First-principles data

Task: estimate the DFT-LDA result for an uncharged 180° domain wall in an NbOI2-type monolayer of NbOCl2 (at +2% strain along the metal-oxygen chain axis with the other axis held, started within a pair of chains, two walls per 2 cells) (remark: not checked against measurements; the wall may be at a saddle, and functionals differ widely).
Answer: wall energy (negative if stripes are preferred) 0.97 meV/Å and peak polar displacement between the walls as a share of the uniform layer's 0.98

Q: What does DFT-LDA give for an uncharged 180° domain wall in an NbOI2-type monolayer of NbOBr2 (at +2% strain along the metal-oxygen chain axis with the other axis held, started between two pairs of chains, two walls per 2 cells) (remark: not checked against measurements; the wall may be at a saddle, and functionals differ widely)?
A: The wall energy (negative if stripes are preferred) is 0.33 meV/Å and the peak polar displacement between the walls as a share of the uniform layer's is 0.99.